crystal  space group  system  method  remark  result  experiment
ZrW<sub>2</sub>O<sub>8</sub>  Pmn2<sub>1</sub>  -  DFT-r2SCAN  -  powder SHG coefficient 1.21 pm/V; maximum SHG coefficient d for parallel pump and harmonic polarizations 2.55 pm/V; Miller's rule coefficient Δ 0.098 pm/V  -
Y3AlO6  R-3  -  DFT-r2SCAN  -  Y-projected ⟨ω<sub>ph</sub>⟩ 207 cm-1; Al-projected ⟨ω<sub>ph</sub>⟩ 372 cm-1; O-projected ⟨ω<sub>ph</sub>⟩ 425 cm-1  -
EuClF  P4/nmm  temperature: 300 K  DFT-r2SCAN  -  κ<sub>lat</sub> (a axis) 3.5 W m⁻¹ K⁻¹; lattice thermal conductivity κ<sub>l</sub> in the b direction 3.5 W m⁻¹ K⁻¹; c-axis lattice thermal conductivity 1.9 W m⁻¹ K⁻¹  -
Sb<sub>2</sub>Te<sub>3</sub>  C2/m  -  HSE06 + SOC  -  thermopower S at room temperature (undoped, direction of third-highest electrical conductivity) -525 μV K⁻¹; thermopower S at 600 K (undoped, direction of third-highest electrical conductivity) -218 μV K⁻¹; thermopower S at 900 K (undoped, direction of third-highest electrical conductivity) -67 μV K⁻¹  -
Li<sub>5</sub>AlS<sub>4</sub>  P2<sub>1</sub>/m  -  DFT-r2SCAN  -  distance between the nearest aluminum and sulfur atoms 2.24 Å; distance between the nearest lithium and sulfur atoms 2.38 Å  -
tetragonal Cu<sub>2</sub>S  -  -  DFT-r2SCAN  -  ω<sub>max</sub> 326 cm-1; highest longitudinal-optic mode frequency at the Brillouin zone centre 326 cm-1; average phonon frequency ⟨ω⟩ 169 cm-1; Debye temperature Θ<sub>D</sub> based on the mean phonon frequency ⟨ω⟩ 324 K; width of the widest forbidden frequency range between phonon bands 25 cm-1; zero-point energy 31.4 meV per atom  Cu2S (α, orthorhombic): Debye temperature = 300 K
Gd<sub>2</sub>W<sub>2</sub>O<sub>9</sub>  P2<sub>1</sub>/c  -  DFT-r2SCAN  -  rms atomic displacement of gadolinium per Cartesian direction at 298 K 0.074 Å; rms atomic displacement of tungsten per Cartesian direction at 298 K 0.060 Å; rms atomic displacement of oxygen per Cartesian direction at 298 K 0.082 Å  -
ZnAlPSe  R3m  -  DFT-r2SCAN  -  average self-force constant of Zn 107 N/m; average self-force constant of Al 171 N/m; average self-force constant of P 192 N/m; average self-force constant of Se 147 N/m  -
LiC<sub>5</sub>H<sub>3</sub>O<sub>2</sub>N<sub>4</sub>·2H<sub>2</sub>O  P1  p-type conduction  HSE06 + SOC  The holes are so heavy that they may hop rather than move in bands, which the calculation assumes  thermopower S with 1e+18 carriers/cm³ at 900 K 787 μV K⁻¹; thermopower S with 1e+19 carriers/cm³ at 900 K 588 μV K⁻¹; thermopower S with 1e+20 carriers/cm³ at 900 K 389 μV K⁻¹; thermopower S with 1e+21 carriers/cm³ at 900 K 185 μV K⁻¹  -
Ba(NO3)Cl  Pnma  -  DFT-r2SCAN  -  average self-force constant of Ba 67 N/m; average self-force constant of N 935 N/m; average self-force constant of Cl 56 N/m; average self-force constant of O 372 N/m  -
monoclinic Ba<sub>2</sub>TiO<sub>4</sub>  -  -  DFT-r2SCAN  -  orientationally averaged static dielectric constant ε(0) 14.5; average polar phonon energy 45 meV; average phonon energy ⟨ħω⟩ 36 meV  -
Ag<sub>2</sub>BiAlS<sub>4</sub>  Pmn2<sub>1</sub>  -  DFT-r2SCAN  -  elastic stiffness C44 6.3 GPa; elastic stiffness C55 13.8 GPa; elastic stiffness C66 13.2 GPa  -